{"compound": "β-Ga2O3", "space_group": "C2/m", "system": "+3% uniaxial strain along [010]", "method": "PET-OMAD-S (machine-learned potential)", "energy relative to the unstrained cell [meV/atom]": 7.132, "uniaxial stress, positive in tension [GPa]": 7.048}
{"compound": "ordered TiGe0.5Si1.5", "space_group": "C2, #5", "system": "-4.5% equibiaxial strain in (001)", "method": "PET-OMat-S (machine-learned potential)", "energy relative to the unstrained cell [meV/atom]": 57.14, "mean in-plane stress, positive in tension [GPa]": -15.35}
{"compound": "scandium aluminum nitride ScAl2N3", "space_group": "P3m1, #156", "method": "GGA-PBEsol", "density [g/cm³]": 3.333, "mean distance to the nearest neighbour [Å]": 1.925, "lattice constant a [Å]": 3.193, "lattice constant c [Å]": 7.953, "mean distance from the Al site to its 4 nearest neighbours [Å]": 1.929}
{"compound": "RbCu4S3", "space_group": "P4/mmm", "method": "GGA-PBE", "density of states within about 0.2 eV of the Fermi level [states/eV per atom]": 0.504}